DFT results

Q: What does PET-OMAD-S (machine-learned potential) give for ordered MgAl₁.₅In₀.₅Se₄ [R3̄m]?
A: The bulk modulus B is 62 GPa.

Q: What does PBEsol give for sodium magnesium aluminum sulfide (NaMg₂AlS₄) [I4̄2m]?
A: The static ε_r is 6.9.

Task: estimate the MVS result for Sr2Y2LiAgSe6 [Amm2].
Answer: harmonic average of the effective mass of holes over crystal directions 0.611 m0

Task: estimate the PBEsol on HSE06 bands with spin–orbit coupling result for ZnInNO [Pmc2₁].
Answer: mean mobility of electrons over crystal directions at 300 K 1064 cm²/Vs

Q: What does HSE06 give for Nb3As [Pm-3n]?
A: The calculated energy band gap is 0.00 eV.
In the lab, Nb3As (Ti3P type, P42/n) shows a band gap of 0 eV (a metal, no gap).

Q: What does r2SCAN give for K₂ScSbTe₃S [Pm]?
A: The V/N is 32.1 Å3/atom.

Q: What does r²SCAN+SOC give for wolframite-type indium vanadate?
A: The calculated min. direct gap is 1.980 eV.

Task: estimate the r2SCAN result for ordered In₀.₂Ga₀.₄Al₀.₄As [I4̄m2].
Answer: V/N 23.9 Å3/atom

Task: estimate the PET-OMat-S+D3(BJ) (machine-learned potential) result for magnesium vanadium oxide (MgVO₃) [Cmcm].
Answer: bulk modulus B 113 GPa

Q: What does PET-OMAD-S (machine-learned potential) give for ordered CaS₀.₅Se₀.₅ [R3m]?
A: The V/N is 24.0 Å3/atom.

Q: What does PET-OMAD-S (machine-learned potential) give for CSi₉ [I4̄]?
A: The elastic stiffness c44 is 79.47 GPa, the Poisson's ratio (Voigt–Reuss–Hill average) is 0.242, the empirical-model Hv is 9.861 GPa, the v_L (polycrystal) is 8.743 km/s, the S-wave velocity of the polycrystalline material is 5.102 km/s and the θ_D from the mean sound velocity is 648.6 K.

Q: What does r2SCAN give for Cs2CaS2 [Ibam]?
A: The ΔE_f is -1.69 eV atom⁻¹.

Q: What does r2SCAN give for dysprosium manganese oxide (DyMn₂O₆) [P3̄1m] (remark: not the ground state)?
A: The V/N is 11.1 Å3/atom.

Q: What does PBEsol give for strontium iridium cadmium silicide (Sr₂Ir₂CdSi) [P4mm]?
A: The DOS within ~0.4 eV of E_F is 0.338 states/eV per atom and the highest phonon frequency at q = 0 for the cell used in the calculation is 388.7 cm⁻¹.

Task: estimate the MS2 result for intermetallic Hf₂ZrGa₃Al₆ [Fmmm] (remark: doubtful: it includes the strain energy of another functional's geometry).
Answer: HfGaAl₂–ZrGaAl₂ mixing energy (I4/mmm endmembers as reference) 0.84 meV per atom

Task: estimate the r2SCAN result for mercury arsenide (HgAs₂) [Fmmm].
Answer: calculated energy band gap 0.00 eV